Q: What does r²SCAN+rVV10 give for the (100) surface of orthorhombic ZnSb (Pbca)?
A: The E<sub>surf</sub> is 0.59 J/m2.

Task: estimate the r²SCAN+rVV10 result for the (110) surface of CaGaAlSe4 (Ama2).
Answer: E<sub>surf</sub> 0.32 J/m2

Task: estimate the r²SCAN+rVV10 result for the (130) surface plane of orthorhombic Bi<sub>3</sub>GeSe<sub>6</sub> (Cmc2<sub>1</sub>) (remark: perhaps lowered by a distortion).
Answer: E<sub>surf</sub> 0.33 J/m2

Q: What does DFT (r2SCAN) give for the (111) surface plane of cubic NiPt<sub>7</sub> (Fm-3m)?
A: The E<sub>surf</sub> is 1.69 J/m2.

Q: What does DFT (r2SCAN) give for the (01-11) surface plane of trigonal V<sub>2</sub>C (divanadium carbide) (P-3m1)?
A: The E<sub>surf</sub> is 2.65 J/m2.

Task: estimate the DFT (r2SCAN) result for the (12-1) surface plane of monoclinic KHS<sub>2</sub>O<sub>7</sub> (potassium hydrogen disulfate) (P2<sub>1</sub>/c).
Answer: E<sub>surf</sub> 0.16 J/m2

Task: estimate the DFT (r2SCAN) result for the (100) surface plane of beta-sodium diuranate (remark: may be polar).
Answer: E<sub>surf</sub> 1.38 J/m2

Task: estimate the DFT (r2SCAN) result for the (10-14) surface plane of rhombohedral Y<sub>2</sub>PS (R-3m).
Answer: E<sub>surf</sub> 0.78 J/m2

Q: What does DFT (r2SCAN) give for the (11-22) surface of Zr5GaSn3 (P63/mcm)?
A: The E<sub>surf</sub> is 1.62 J/m2.

Q: What does DFT (r2SCAN) give for the (02-21) surface plane of PuNi3-type YIr<sub>3</sub>?
A: The E<sub>surf</sub> is 2.16 J/m2.

Q: What does DFT (r2SCAN) give for the (210) surface of MgGeTeO6 (P42nm) (remark: may be polar)?
A: The E<sub>surf</sub> is 1.54 J/m2.

Task: estimate the DFT (r2SCAN) result for the (110) surface plane of monoclinic Ba<sub>2</sub>BiTaO<sub>6</sub> (remark: perhaps lowered by a distortion).
Answer: E<sub>surf</sub> 0.65 J/m2

Q: What does DFT (r2SCAN) give for the (101) surface plane of orthorhombic ThTaN<sub>3</sub> (Pnma)?
A: The E<sub>surf</sub> is 1.74 J/m2.

Q: What does r²SCAN+rVV10 give for the (0001) surface plane of trigonal Pb<sub>2</sub>CdBr<sub>6</sub> (P-3)?
A: The E<sub>surf</sub> is 0.11 J/m2.

Q: What does DFT (r2SCAN) give for the (100) surface of Cu16Al15AsSe16S16 (C2)?
A: The E<sub>surf</sub> is 1.10 J/m2.

Task: estimate the DFT (r2SCAN) result for the (101) surface plane of tetragonal Fe<sub>11</sub>Co<sub>5</sub> (P4/mmm).
Answer: E<sub>surf</sub> 2.68 J/m2

Task: estimate the r²SCAN+rVV10 result for the (021) surface plane of orthorhombic Ca<sub>3</sub>Bi<sub>2</sub>O (Cmcm).
Answer: E<sub>surf</sub> 0.74 J/m2

Task: estimate the DFT (r2SCAN) result for the (023) surface plane of orthorhombic Ba<sub>2</sub>MgAsP (Cmc2<sub>1</sub>) (remark: may be polar).
Answer: E<sub>surf</sub> 0.62 J/m2

Q: What does DFT (r2SCAN) give for the (111) surface plane of orthorhombic HfMoAl (Amm2)?
A: The E<sub>surf</sub> is 2.32 J/m2.

Task: estimate the DFT (r2SCAN) result for the (31-4) surface of ScTi2O5 (C2/c).
Answer: E<sub>surf</sub> 1.26 J/m2

Task: estimate the DFT (r2SCAN) result for the (110) surface plane of tetragonal SmBi<sub>3</sub>O<sub>4</sub>Cl<sub>4</sub> (P4mm).
Answer: E<sub>surf</sub> 0.65 J/m2

Task: estimate the DFT (r2SCAN) result for the (102) surface plane of tetragonal LaNiAl<sub>6</sub> (P4/mmm) (no spin).
Answer: E<sub>surf</sub> 1.18 J/m2

Q: What does DFT (r2SCAN) give for the (10-11) surface plane of rhombohedral Sr<sub>14</sub>Sn<sub>3</sub>As<sub>12</sub> (R3) (remark: may be polar)?
A: The E<sub>surf</sub> is 0.67 J/m2.

Task: estimate the DFT (r2SCAN) result for the (210) surface plane of orthorhombic Pd<sub>2</sub>Sn (Pnma).
Answer: E<sub>surf</sub> 1.10 J/m2